| formula | symmetry | theory | magnetization M [μ_B/atom] |
|---|---|---|---|
| Cs4BaMnSe4 | I-4 | PBE | 0.0 |